Within DFT (PBE), O6ReSr2Ti in Fm-3m, no. 225 is found to have a density of states within about 0.2 eV of the Fermi level of 0.415 states/eV per atom, a largest spin moment on one atom of 0.002 μB and a spin polarisation near the Fermi level of 12.03 %.

ordered W0.5Mo0.5O3 in Pmma, no. 51 (shear strain of +3.6% between the [100] and [001] directions) was studied in DFT (PBE), where its energy relative to the unstrained cell equals 2.800 meV/atom and its shear stress equals 1.717 GPa.